We ran SCAN+rVV10 on Y2TiAlC (space group P4/mmm) and found that its mean density of states in a window of roughly ±0.4 eV centred on E_F is 0.716 states/eV per atom.